{"compound": "open-framework Si (Si24)", "space_group": "Cmcm", "method": "HSE06", "calculated VBM–CBM gap [eV]": 1.06, "experiment": "band gap = 1.3 eV (open-framework Si24, quasidirect)"}
{"compound": "Sn4NbS6Se4", "space_group": "P3m1", "system": "+2.4% shear strain between [11-20] and [1-100]", "method": "rVV10", "near-Fermi-level density of states (DOS, window half-width ≈ 0.4 eV) [states/eV per atom]": 0.230, "strain energy Es [meV atom⁻¹]": 1.746, "σ_shear [GPa]": 0.960}
{"compound": "AlFeMn2", "space_group": "Fm-3m", "method": "RPA@PBEsol", "remark": "not the ground state; doubtful: it includes the strain energy of another functional's geometry", "E_form [eV/atom]": -0.08}
{"compound": "Mo2Cu3Ni3", "space_group": "P-6m2", "method": "r2SCAN", "volume per atom [A^3/atom]": 12.1}